First-principles data

| Crystal | Symmetry | System | Theory | Remark | Result |
|---|---|---|---|---|---|
| amorphous gallium-zinc oxide (1:1 Ga:Zn) | - | O atom (bonded to 1 Ga and 2 Zn at 1.81 to 1.91 Å), melt-quench model no. 8, without defects | LAK on r2SCAN geometries | such values missed their lab check; a learned potential made the glass | ¹⁷O quadrupole coupling constant (C_Q) 4.60 MHz |
| Al(CH3)3* to Al(CH3)2* + CH3* conversion on an acac-precovered Ru(0001) surface (2.5 acac per nm²) | - | 1.59 nm² cell, acac: acetylacetonate | RPBE//rev-vdW-DF2 | the barrier may be too low, as DFT didn't follow the whole path; any barrier to entering the layer is left out; the saddle is mainly another motion than the bond's breaking | transition-state energy relative to the gas-phase reactant 0.28 eV |
| reaction 2 Ni(iPr-amd)2(g) + 7 AlI3(g) + 13/2 H2(g) → Ni2Al3(s) + 4 Al(iPr-amd)I2(g) + 13 HI(g) | - | iPr-amd: N,N'-diisopropylacetamidinate | rev-vdW-DF2 | this method missed its lab check, putting depositions too far uphill | electronic reaction energy ΔE_r -1.08 eV; ΔG at 200 °C with each gas at 1 bar -2.23 eV; ΔG at 300 °C with each gas at 1 bar -2.43 eV; ΔG at 400 °C with each gas at 1 bar -2.64 eV |
| CdTe (F-43m) with Cu on 6.25% of the Cd sites (9.0×10²⁰ cm⁻³) | - | periodic array of neutral dopants, at the undoped r2SCAN+rVV10 lattice, no spin-orbit coupling | LAK on r2SCAN geometries | not checked against measurements | Fermi level depth below the valence band maximum (undoped host, rigid-band approximation, same hole concentration) 0.197 eV; D(E_F) for rigid bands of the pure host at matched hole density 7.2e+21 per eV per cm³ |
| O vacancy with added N near the amorphous ZrO2/amorphous SiO2 interface | - | 1.2 angstroms inside the ZrO2 (amorphous) from interface 1 | TASK | one site in one model; a metastable level in HSE06; the defect moves or rebonds away from this site; includes a wider rearrangement of the stack; an unsure charge correction; the same calculation in HSE06 missed its lab check | +4/+3 CTL referenced to the VBM of amorphous ZrO2 2.78 eV; +3/+2 CTL referenced to the VBM of amorphous ZrO2 1.11 eV |
| hexagonal La2O3 | P-3m1 | Sb on La's site, net spin 1 μB at charge +1 and 0 μB at charge 0 | DFT-r2SCAN | one charge is never the lowest (negative U); such values missed their lab check | emission FWHM at 0 K for electron capture in charge state +1 0.52 eV |
| amorphous In-Ga-Zn-O (In:Ga:Zn = 5:1:3) | - | O atom (bonded to 3 In and 1 Ga; 3.99 Å from the defect) at an O vacancy (charge 0; the missing O was bonded to 2 In and 2 Zn; nearest metals Zn at 1.5 Å, In at 1.9 Å, In at 2.0 Å, Zn at 2.9 Å and Zn at 3.5 Å) | DFT-r2SCAN | not checked against measurements; a learned potential made the glass; the structure isn't a minimum in HSE06; with the core hole its sign may differ | initial-state contribution to the O 1s binding energy shift from the average over O atoms in the defect-free film -0.08 eV; O 1s binding energy shift in the initial-state approximation, relative to the same atom without the defect 0.00 eV |
| β-ZrF4(-111) surface | - | ligand transfer F* + Hhfac → hfac* + HF, which hands hfac to a top Zr atom (originally bonded to 6 F), cell area 1.80 nm² | r2SCAN+rVV10 | this method missed its lab check on barriers; the barrier may be largely the molecule's release from another site | E(TS) − E(adsorbed state) 0.86 eV; transition-state energy relative to the separated reactants -0.19 eV; E_a,rev (from the adsorbed products) 0.13 eV; E_a,overall (largest rise from any state to a later one, incl. desorption) 0.91 eV |
| amorphous InGaZnO4 with a low mass density of 5.53 g cm⁻³ | - | Ga atom (bonded to 4 O; 3.87 Å from the defect) at an O vacancy with one H 4.3 Å away (charge +1; as H on metal; the missing O was bonded to 3 Ga and 1 Zn; the metals nearest to the vacant site are Ga at 2.1 Å, Zn at 2.2 Å, Ga at 2.4 Å, Ga at 2.5 Å and Ga at 3.1 Å) | DFT-r2SCAN | such values missed their lab check; a learned potential made the glass; the structure isn't a minimum in HSE06 | ⁷¹Ga quadrupolar coupling constant C_Q 15.7 MHz; asymmetry parameter η of the electric field gradient tensor 0.08 |
| Si2CN4 | Aea2 | Re on Si's site | DFT-r2SCAN | - | nearest-neighbour distance d_NN of Re (neighbour: N), charge +2 1.84 Å; Re off-site displacement, q = +2 0.13 Å; nearest-neighbour distance d_NN of Re (neighbour: N), charge +1 1.86 Å; Re off-site displacement, q = +1 0.21 Å; nearest-neighbour distance d_NN of Re (neighbour: N), charge 0 1.89 Å; Re off-site displacement, q = 0 0.28 Å |
| one B atom on free-standing monolayer 1H-WSe2 with two Se vacancies, one in each face and as close as they can be | - | - | transition-state theory on RPBE-D3(0) on r2SCAN+rVV10 geometries | not checked against measurements; bonds of the sheet break open; only between two bound sites, not for getting free; leaving the opening costs more; rough, by a factor of ten or more; no tunnelling | log₁₀ of the rate in s⁻¹ of crossing the membrane's permeation barrier from the landing site (T = 25 °C) 3.8; log₁₀ of the rate in s⁻¹ of crossing the membrane's permeation barrier from the landing site (T = 400 °C) 8.9 |
| wurtzite Al0.67Sc0.33N(0001) thin-film capacitor with its top and bottom Mo(110) electrodes shorted together | - | 8 cation planes thick, ordered alloy with zigzag chains of the rarer cation, bcc Mo strained to fit the film, abrupt single-domain model, with Hf in place of all the outermost cations at its top interface, polarized toward the top interface | RPBE on r2SCAN+rVV10 geometries | not checked against measurements | out-of-plane electric field E_z inside the film (negative if antiparallel to P) 0.5 MV/cm |
| TiC | Fm-3m | interstitial He, most stable site, He takes a site of C and pushes that atom out, He next to 6 Ti and 4 C, host C displaced off the lattice sites | DFT-r2SCAN | - | smallest ħω of the three localized He modes in a rigid host lattice 43 meV; He LVM energy (middle of 3 modes, fixed host) 45 meV; highest He vibrational frequency ħω in the rigid-lattice approximation 67 meV |
| cubic BN (F-43m) doped with Zn on 6.25% of the B sites (5.3×10²¹ cm⁻³) | - | periodic impurity array (q = 0), undoped r2SCAN latt. params., site sym. -43m | DFT-r2SCAN | not checked against measurements | mean bond distance between the zinc atom and its first neighbours 1.808 Å; displacement of the Zn atom from its ideal lattice site 0.00 Å; mean radius R_1 of the replaced atom's first coordination shell in the dopant-free host 1.563 Å |
| the reaction N(CH3)2* → CH3NCH2* + H* on Si-terminated NbSi2(10-12) precovered with 5.9 C per nm² | - | 1.53 nm² cell | harmonic transition-state theory on rev-vdW-DF2 | this method missed its lab check on clean surfaces' barriers; the surface itself rearranges; the layer rearranges into a lower form than its reference; the layer has a lower arrangement that the search missed; counts from the reactant's rearranged layer; the top may be too high, as its layer is in a higher form than the reactant's; the search may have missed a lower arrangement of the layer; the layer is metastable; a lower path, on which other bonds change too, may exist; the barrier may be too low, as DFT didn't follow the whole path | log₁₀ of the forward rate constant k_f (s⁻¹) at 200 °C -1.3; log₁₀ of the forward rate constant k_f (s⁻¹) at 300 °C 1.1; log₁₀ of the forward rate constant k_f (s⁻¹) at 400 °C 2.7 |
| (1-102)-oriented α-Al2O3 with a hydroxylated surface (4.1 terminal and 4.1 bridging OH sites/nm²) | - | band of the O-H stretch of hydrogen-bonded OH bonded to three Al (the lower in wavenumber of 2 such; one mode per cell) at the reacting site after the step O-H* + HfCl4 → O-HfCl3* + HCl, simulation cell of 1.2 nm² | DFT-PBEsol | not checked against measurements; the product may have lower forms; rough, from few k-points | sum of the two in-plane components of the infrared intensity per cell 2300 km/mol |